First-principles data

When hexagonal MgGeN$_{2}$ (magnesium germanium nitride) (#187) is calculated with DFT-LDA, the density of states within about 0.2 eV of the Fermi energy is 0.709 states/eV per atom.

When hexagonal ZrVN$_{2}$ (#187) is calculated with GGA-PBE, the density of states within about 0.2 eV of the Fermi energy is 0.516 states/eV per atom, the Voigt–Reuss–Hill shear modulus is 131.0 GPa, the Hill Young's modulus E$_{H}$ is 337.4 GPa, the c$_{11}$ is 443.9 GPa, the c$_{12}$ is 173.6 GPa and the c$_{13}$ is 147.7 GPa.

We ran r2SCAN meta-GGA on hexagonal PtAu (#187) and found that its density of states within about 0.2 eV of the Fermi energy is 0.467 states/eV per atom, its mean magnitude of the group velocity on the Fermi surface is 7.929 10⁵ m/s, its Voigt–Reuss–Hill shear modulus is 47.78 GPa, its Hill Young's modulus E$_{H}$ is 133.1 GPa, its energy per atom referenced to the CuPt-type structure is 24.85 meV atom⁻¹ and its polycrystalline Poisson's ratio ν (Hill average) is 0.393.

When monoclinic CoV$_{2}$Se$_{4}$ (#12) (-1% uniaxial strain along [100]) is calculated with r2SCAN meta-GGA, the density of states within about 0.2 eV of the Fermi energy is 0.629 states/eV per atom, the strain energy E$_{s}$ is 0.797 meV atom⁻¹ and the σ$_{uniaxial}$ (tensile > 0) is -1.484 GPa.

We ran r2SCAN+rVV10 on cubic PdSi (palladium monosilicide) (#198) and found that its density of states within about 0.2 eV of the Fermi energy is 0.300 states/eV per atom.

When cubic PtPdSi (#216) (-1.5% uniaxial strain along [001]) is calculated with GGA-PBE (remark: doubtful), the density of states within about 0.2 eV of the Fermi energy is 1.179 states/eV per atom, the mean magnitude of the group velocity on the Fermi surface is 3.356 10⁵ m/s, the strain energy E$_{s}$ is 2.190 meV atom⁻¹ and the σ$_{uniaxial}$ (tensile > 0) is 22.23 GPa.

We ran GGA-PBEsol on Pt6PbSi2 (P-62m) and found that its density of states within about 0.2 eV of the Fermi energy is 0.218 states/eV per atom.

When tetragonal Sc$_{2}$MnS$_{4}$Cl$_{2}$ (#139) is calculated with PW91, the density of states within about 0.2 eV of the Fermi energy is 0.547 states/eV per atom and the maximum local spin moment is 3.258 μ_B.

When hexagonal CaCuP (#194) (-3% uniaxial strain along [0001]) is calculated with GGA-PBEsol, the density of states within about 0.2 eV of the Fermi energy is 0.130 states/eV per atom, the strain energy E$_{s}$ is 4.505 meV atom⁻¹ and the σ$_{uniaxial}$ (tensile > 0) is -2.729 GPa.

When tetragonal HfTiCoSi$_{2}$ (#119) is calculated with GGA-PBE, the density of states within about 0.2 eV of the Fermi energy is 0.797 states/eV per atom, the spin polarization around the Fermi energy is 36.33 % and the maximum local spin moment is 0.768 μ_B.

We ran DFT-LDA on a sheet of TiSnSe4 (-0.75% biaxial strain in its plane) and found that its density of states within about 0.2 eV of the Fermi energy is 0.207 states/eV per atom, its strain energy E$_{s}$ is 1.127 meV atom⁻¹ and its mean in-plane stress (σ$_{xx}$ + σ$_{yy}$)/2 (negative in compression) is -0.650 N/m.

When cubic W$_{6}$GaAl (#200) (+2.4% uniaxial strain along [110]) is calculated with GGA-PBEsol, the density of states within about 0.2 eV of the Fermi energy is 0.401 states/eV per atom, the strain energy E$_{s}$ is 8.797 meV atom⁻¹ and the σ$_{uniaxial}$ (tensile > 0) is 7.739 GPa.

We ran r2SCAN meta-GGA on monoclinic Ta$_{2}$Cr$_{2}$CN$_{3}$ (#12) and found that its density of states within about 0.2 eV of the Fermi energy is 0.363 states/eV per atom.

We ran GGA-PBE on hexagonal TiAs (titanium arsenide) (#194) (-0.5% uniaxial strain along [1-100]) and found that its density of states within about 0.2 eV of the Fermi energy is 0.466 states/eV per atom, its strain energy E$_{s}$ is 0.183 meV atom⁻¹ and its σ$_{uniaxial}$ (tensile > 0) is -0.638 GPa.

When orthorhombic RuNi$_{2}$Cu (#65) (on the lattice of CoNi2Cu) is calculated with GGA-PBE, the density of states within about 0.2 eV of the Fermi energy is 1.229 states/eV per atom, the mean magnitude of the group velocity on the Fermi surface is 2.671 10⁵ m/s and the maximum local spin moment is 0.000 μ_B.

When Ti4V2CN (P-3m1) is calculated with r2SCAN meta-GGA, the density of states within about 0.2 eV of the Fermi energy is 1.023 states/eV per atom.

We ran rSCAN on CoCu2Sn (P-6m2) (remark: not the ground state; doubtful: the run may have ended in a false, metastable or unconverged electronic or spin state) and found that its density of states within about 0.2 eV of the Fermi energy is 1.354 states/eV per atom, its mean magnitude of the group velocity on the Fermi surface is 2.148 10⁵ m/s, its spin polarization around the Fermi energy is -70.02 % and its maximum local spin moment is 1.955 μ_B.

We ran r2SCAN meta-GGA on trigonal AlBP$_{2}$ (#164) (at 6 GPa) and found that its density of states within about 0.2 eV of the Fermi energy is 0.268 states/eV per atom.

When WVC2 (Pmm2) (+2% biaxial strain in the (001) plane) is calculated with revTPSS, the density of states within about 0.2 eV of the Fermi energy is 0.730 states/eV per atom and the mean magnitude of the group velocity on the Fermi surface is 3.083 10⁵ m/s.

We ran DFT-LDA on tetragonal TaNiAl$_{2}$ (#139) (at 3 GPa) and found that its density of states within about 0.2 eV of the Fermi energy is 0.797 states/eV per atom and its mean magnitude of the group velocity on the Fermi surface is 2.729 10⁵ m/s.

We ran GGA-PBEsol on orthorhombic DyLaNi$_{2}$C$_{4}$ (#38) and found that its density of states within about 0.2 eV of the Fermi energy is 1.000 states/eV per atom, its spin polarization around the Fermi energy is -69.91 % and its maximum local spin moment is 4.703 μ_B.

When CuPt-ordered Ga$_{2}$AsSb (-1.5% uniaxial strain along [0001]) is calculated with GGA-PBEsol, the density of states within about 0.2 eV of the Fermi energy is 0.029 states/eV per atom, the strain energy E$_{s}$ is 2.076 meV atom⁻¹ and the σ$_{uniaxial}$ (tensile > 0) is -1.655 GPa.

When MnFe2 (Fmmm) (+4.5% shear strain between [001] and [100]) is calculated with LAK, the density of states within about 0.2 eV of the Fermi energy is 0.744 states/eV per atom, the mean magnitude of the group velocity on the Fermi surface is 3.884 10⁵ m/s, the spin polarization around the Fermi energy is -54.85 % and the maximum local spin moment is 3.223 μ_B.

We ran GGA-PBE on tetragonal VMoO$_{5}$ (vanadyl molybdate) (#107) (on the lattice of HfMoO5) and found that its density of states within about 0.2 eV of the Fermi energy is 0.381 states/eV per atom.

When hexagonal Ti$_{4}$AlC$_{2}$As (#187) is calculated with r2SCAN meta-GGA, the density of states within about 0.2 eV of the Fermi energy is 0.539 states/eV per atom.

When tetragonal Fe$_{2}$CoPd$_{5}$ (#123) (+1.5% biaxial strain in the (100) plane, other dimensions held) is calculated with GGA-PBEsol, the density of states within about 0.2 eV of the Fermi energy is 0.725 states/eV per atom, the spin polarization around the Fermi energy is -56.48 %, the maximum local spin moment is 3.144 μ_B and the average in-plane stress (tensile positive) is 6.434 GPa.

We ran SCAN on NaAuH2O2 (Pm) (at 4 GPa) and found that its density of states within about 0.2 eV of the Fermi energy is 0.112 states/eV per atom.

We ran GGA-PBE on MnPtCo2 (P4mm) and found that its density of states within about 0.2 eV of the Fermi energy is 1.167 states/eV per atom, its spin polarization around the Fermi energy is -16.93 % and its maximum local spin moment is 3.265 μ_B.

When cubic Nb$_{6}$BiSb (#200) is calculated with GGA-PBEsol, the density of states within about 0.2 eV of the Fermi energy is 0.510 states/eV per atom, the Voigt–Reuss–Hill shear modulus is 82.15 GPa, the Hill Young's modulus E$_{H}$ is 214.1 GPa, the c$_{11}$ is 325.8 GPa, the c$_{12}$ is 109.4 GPa and the c$_{44}$ is 68.24 GPa.

When orthorhombic Ag$_{6}$ZnSi (#25) is calculated with GGA-PBE, the density of states within about 0.2 eV of the Fermi energy is 0.252 states/eV per atom, the Voigt–Reuss–Hill shear modulus is 27.45 GPa and the Hill Young's modulus E$_{H}$ is 74.90 GPa.

When cubic RbTl$_{2}$Bi (#225) (-0.8% biaxial strain in the (001) plane) is calculated with PW91, the density of states within about 0.2 eV of the Fermi energy is 0.185 states/eV per atom and the mean magnitude of the group velocity on the Fermi surface is 5.710 10⁵ m/s.

We ran GGA-PBE on rhombohedral NiPd (#166) and found that its density of states within about 0.2 eV of the Fermi energy is 1.560 states/eV per atom, its mean magnitude of the group velocity on the Fermi surface is 2.596 10⁵ m/s, its spin polarization around the Fermi energy is -68.12 %, its maximum local spin moment is 0.799 μ_B, its orientationally averaged unscreened plasma frequency is 6.004 eV and its free-carrier plasma energy in the ab plane is 6.185 eV.